Computed values

AMSET without the carriers' screening of phonons (r²SCAN's bands fitted to HSE06's, with spin-orbit coupling) predicts that half-Heusler ThNiSn has a relative contribution of polar optical phonons to hole scattering in the pure crystal at 600 K of 90 %, a p-type power factor anisotropy at 600 K (AMSET, best-axis peak over worst-axis value at the same doping) of 1.0, a p-type PF_max (AMSET, best axis, 600 K) of 95.2 μW/(cm K²), an AMSET electrical conductivity at 600 K for a hole concentration of 10¹⁹ cm⁻³ of 853 S/cm and a hole drift mobility μ computed using AMSET at a carrier density of 10¹⁹ cm⁻³ and 600 K of 312 cm²/(V s).
isotropic Eliashberg theory in r²SCAN predicts that Tm6RuZn5 (space group Cmmm) has a superconducting critical temperature Tc from the isotropic Eliashberg equations of 0.2 K.